[SCAN] Cu3VSe2S2 (Cmm2) (remark: doubtful: it includes the strain energy of another functional's geometry): enthalpy of mixing ΔH_mix from the P-43m end members Cu3VSe4 and Cu3VS4 = -2.44 meV atom⁻¹